First-principles data

| Compound | Space group | System | Functional | Result |
|---|---|---|---|---|
| Cu6TaVSe8 | P-4m2 | biaxially strained by +2% in the (001) plane, cell otherwise fixed | DFT-PBEsol | mean distance to the nearest neighbour 2.398 Å; shortest distance from Cu to its first shell of neighbours 2.398 Å; longest distance from Cu to its first shell of neighbours 2.455 Å |
| Ni2AlGe | Fm-3m | on the lattice of Ni2MnGe | DFT-PBE | mean distance to the nearest neighbour 2.514 Å; mean distance from the Al site to its 8 nearest neighbours 2.514 Å |
| Sn2SiS6 | - | 2D form | DFT-PBE | mean distance to the nearest neighbour 2.409 Å; height between the outermost atoms 2.842 Å; lattice constant a 6.184 Å; mean distance from the Si site to its 6 nearest neighbours 2.360 Å |
| SiGe2N4 | P21/m | biaxially strained by +1.5% in the (001) plane, cell otherwise fixed | DFT-r2SCAN | mean distance to the nearest neighbour 1.790 Å; shortest distance from N to its first shell of neighbours 1.736 Å; longest distance from N to its first shell of neighbours 1.870 Å |
| MgTaNbO6 | P-421m | -2.4% axial strain along [001] at fixed cross-section | DFT-r2SCAN | mean distance to the nearest neighbour 1.973 Å; shortest distance from Ta to its first shell of neighbours 1.962 Å; longest distance from Ta to its first shell of neighbours 1.987 Å |
| Hf2TaS3Se3 | P3m1 | biaxially strained by -3.6% in the (0001) plane, cell otherwise fixed | PBE+D3(BJ) | mean distance to the nearest neighbour 2.533 Å; shortest distance from Se to its first shell of neighbours 2.601 Å; longest distance from Se to its first shell of neighbours 2.633 Å |
| ordered HgS0.5Se0.5 | P-4m2 | +1% axial strain along [001] at fixed cross-section | DFT-PBEsol | mean distance to the nearest neighbour 2.593 Å; shortest distance from Se to its first shell of neighbours 2.658 Å; longest distance from Se to its first shell of neighbours 2.658 Å |
| Ge3HfO8 | Immm | +1.5% axial strain along [010] at fixed cross-section | DFT-PBEsol | mean distance to the nearest neighbour 1.916 Å; shortest distance from O to its first shell of neighbours 1.895 Å; longest distance from O to its first shell of neighbours 2.046 Å |
| InCl | I4/mmm | on the lattice of HgCl | rev-vdW-DF2 | mean distance to the nearest neighbour 2.597 Å; mean distance from the In site to its 2 nearest neighbours 2.764 Å |
| AsPN2F4 | Cm | - | PBE+D3(BJ) | mean distance to the nearest neighbour 1.635 Å; β of the conventional cell 90.16 ° |
| MnBi2Te4 | - | 2D form, under an in-plane biaxial strain of +1.6% | DFT-PBEsol | mean distance to the nearest neighbour 2.967 Å; height between the outermost atoms 10.58 Å; shortest distance from Te to its first shell of neighbours 2.893 Å; longest distance from Te to its first shell of neighbours 3.023 Å |
| VSn2S6 | - | 2D form, under an in-plane biaxial strain of +2% | DFT-PBEsol | mean distance to the nearest neighbour 2.463 Å; height between the outermost atoms 2.963 Å; shortest distance from Sn to its first shell of neighbours 2.546 Å; longest distance from Sn to its first shell of neighbours 2.626 Å |
| magnesium germanium nitride (MgGeN2) | P3m1 | biaxially strained by +2% in the (0001) plane, cell otherwise fixed | DFT-PBEsol | mean distance to the nearest neighbour 1.894 Å; shortest distance from Ge to its first shell of neighbours 1.768 Å; longest distance from Ge to its first shell of neighbours 2.028 Å |
| Hf3Ti2NbN6 | Amm2 | [001], [010] shear strain component = +2.25% | DFT-PBE | mean distance to the nearest neighbour 2.186 Å; shortest distance from N to its first shell of neighbours 2.166 Å; longest distance from N to its first shell of neighbours 2.269 Å |
| WVS4 | - | 2D form, under an in-plane biaxial strain of +3% | DFT-PBE | mean distance to the nearest neighbour 2.401 Å; height between the outermost atoms 2.990 Å; shortest distance from V to its first shell of neighbours 2.385 Å; longest distance from V to its first shell of neighbours 2.417 Å |
| Cs2InCoF6 | Fm-3m | - | DFT-PBEsol | mean distance to the nearest neighbour 2.280 Å; mean distance from the In site to its 6 nearest neighbours 2.326 Å |
| WVO4 | Pmn21 | biaxially strained by +3% in the (010) plane, cell otherwise fixed | DFT-PBE | mean distance to the nearest neighbour 1.948 Å; shortest distance from V to its first shell of neighbours 1.929 Å; longest distance from V to its first shell of neighbours 2.124 Å |
| TiSiC2 | P63mc | +3% biaxial strain in the (0001) plane, other dimensions held | DFT-PBEsol | mean distance to the nearest neighbour 1.959 Å; shortest distance from C to its first shell of neighbours 1.920 Å; longest distance from C to its first shell of neighbours 2.079 Å |
| TiMo3N4 | P-6m2 | +1.6% axial strain along [11-20] at fixed cross-section | DFT-PBEsol | mean distance to the nearest neighbour 2.136 Å; shortest distance from Mo to its first shell of neighbours 2.122 Å; longest distance from Mo to its first shell of neighbours 2.228 Å |
| HfMoSe3Te | P3m1 | [11-20], [0001] shear strain component = +1.12% | r2SCAN+rVV10 | mean distance to the nearest neighbour 2.638 Å; shortest distance from Te to its first shell of neighbours 2.874 Å; longest distance from Te to its first shell of neighbours 2.878 Å |
| stannic oxide (SnO2) | - | 2D form | DFT-r2SCAN | mean distance to the nearest neighbour 2.096 Å; height between the outermost atoms 1.988 Å; lattice constant a 3.196 Å; mean distance from the Sn site to its 6 nearest neighbours 2.096 Å |
| WTe3O12 | Pm | with the lattice vectors of WMo3O12 | rVV10 | mean distance to the nearest neighbour 1.890 Å; mean distance from the Te site to its 5 nearest neighbours 1.978 Å |
| scandium mononitride (ScN) | F-43m | with the lattice vectors of InN | DFT-PBE | mean distance to the nearest neighbour 2.188 Å; mean distance from the Sc site to its 4 nearest neighbours 2.188 Å |
| Zr6C5N | C2/m | with the lattice vectors of Ti6C5N | DFT (LDA) | mean distance to the nearest neighbour 2.116 Å; mean distance from the Zr site to its 6 nearest neighbours 2.123 Å |
| SnSi4C | P3m1 | biaxially strained by +1.6% in the (0001) plane, cell otherwise fixed | DFT-r2SCAN | mean distance to the nearest neighbour 2.205 Å; shortest distance from Si to its first shell of neighbours 1.911 Å; longest distance from Si to its first shell of neighbours 2.586 Å |
| ZrPI | - | 2D form, under an in-plane biaxial strain of +3% | DFT-PBEsol | mean distance to the nearest neighbour 2.709 Å; height between the outermost atoms 3.134 Å; shortest distance from P to its first shell of neighbours 2.538 Å; longest distance from P to its first shell of neighbours 2.538 Å |
| Ni3Ga | Pm-3m | with the lattice vectors of Ni3Si | DFT-PBE | mean distance to the nearest neighbour 2.479 Å; mean distance from the Ga site to its 12 nearest neighbours 2.479 Å |
| Zr2GeO6 | Immm | with the lattice vectors of Zr2HfO6 | DFT-PBEsol | mean distance to the nearest neighbour 2.147 Å; mean distance from the Ge site to its 8 nearest neighbours 2.138 Å |
| SrCaTi2O6 | I-42m | [100], [001] shear strain component = +4.5% | DFT-PBEsol | mean distance to the nearest neighbour 2.018 Å; longest distance from Ca to its first shell of neighbours 2.974 Å |
| PbHf2SiO8 | P2 | on the lattice of SnHf2SiO8 | DFT-PBE | mean distance to the nearest neighbour 1.906 Å; mean distance from the Pb site to its 6 nearest neighbours 2.145 Å |
| NaBaIn2GaP4 | P-42m | -4.5% axial strain along [001] at fixed cross-section | DFT-PBE | mean distance to the nearest neighbour 2.604 Å; shortest distance from Na to its first shell of neighbours 2.540 Å; longest distance from Na to its first shell of neighbours 2.540 Å |
| ordered Ga0.5Al1.5O3 | R3 | +2% axial strain along [11-20] at fixed cross-section | DFT-PBEsol | mean distance to the nearest neighbour 1.883 Å; shortest distance from Ga to its first shell of neighbours 1.916 Å; longest distance from Ga to its first shell of neighbours 2.125 Å |